Calculated properties

BaNi2As2 (C2/m) was studied in MACE-MPA-0 (machine-learned potential), where its formation energy equals -0.66 eV/atom.
InSc2C (R3m) was studied in mBEEF (remark: doubtful: it includes the strain energy of another functional's geometry), where its formation energy equals -0.63 eV/atom.
stannite Cu2HgSiTe4 (I-42m) was studied in PBEsol, where its formation energy equals -0.09 eV/atom.
HgSnAs2 (I-42d) was studied in HSE06, where its formation energy equals -0.08 eV/atom.
BiCaLi (P6_3mc) was studied in r²SCAN, where its formation energy equals -0.80 eV/atom.
Ag4Si (Cmmm) was studied in HSE06, where its formation energy equals 0.17 eV/atom.
Within PBEsol, ZnMg4O5 (R-3m) is found to have a formation energy of -2.54 eV/atom.
Ta8SiC3 (P-3m1) was studied in PBEsol, where its formation energy equals -0.34 eV/atom.
Ti6CO2 (P-31m) was studied in r²SCAN, where its formation energy equals -1.56 eV/atom.
Hf2Al2O7 (C2/m) was studied in PBEsol, where its formation energy equals -3.08 eV/atom.
Within HSE06, BiPbZnSb (Cc) is found to have a formation energy of 0.04 eV/atom.
Within PBEsol, Tl3BiSe4 (I4/mmm) is found to have a formation energy of -0.30 eV/atom.
L21 GaIr2Mn was studied in RPA@PBEsol (remark: doubtful: it includes the strain energy of another functional's geometry), where its formation energy equals -0.42 eV/atom.
anti-B-sesquioxide-type Mg3N2 was studied in HSE06, where its formation energy equals -0.69 eV/atom. In the lab, Mg3N2 (Ia-3) shows a formation enthalpy of -461.2 kJ/mol (298 K).
Within r²SCAN, NbAsP (C2/m) is found to have a formation energy of -0.68 eV/atom.
Within optB88-vdW, WTi3N2 (Imma) is found to have a formation energy of -1.15 eV/atom.
Au10VTa (Imm2) was studied in PBEsol (remark: not the ground state), where its formation energy equals -0.02 eV/atom.
Within rSCAN, CdMg3TeS3 (R3m) is found to have a formation energy of -1.29 eV/atom.
Within r²SCAN, CaCs2I3Cl (Immm) is found to have a formation energy of -2.12 eV/atom.
Al2In2P3Sb (R3m) was studied in PBEsol, where its formation energy equals -0.26 eV/atom.
W2GeSi3 (C2) was studied in PBEsol, where its formation energy equals -0.20 eV/atom.
Si2STe2Se (Cm) was studied in rVV10, where its formation energy equals -0.22 eV/atom.
Within SCAN, CuIrCaSi2 (I-4m2) is found to have a formation energy of -0.65 eV/atom.
Within OFR2, Mg3TlN (Pm-3m) is found to have a formation energy of -0.40 eV/atom.